crystal & space group & method & result \\
\hline
SnPd$_2$Ca & P6$_3$/mmc, #194 & r2SCAN & reflectivity for light of wavelength 450 nm 34 %; reflectivity for light of wavelength 550 nm 49 %; reflectivity for light of wavelength 633 nm 57 %; reflectivity for light of wavelength 650 nm 60 % \\
Zr$_3$Hf$_2$Sc$_3$ & Immm, #71 & r2SCAN & unscreened free-carrier plasma energy ħω_p 3.49 eV; minimum unscreened ħω_p over polarizations 3.04 eV; lowest plasmon energy 15.50 eV; −ε′/ε″ (633 nm) 0.46; percentage of solar radiation absorbed by an opaque slab 38 %; VLT (10 nm film) 32 % \\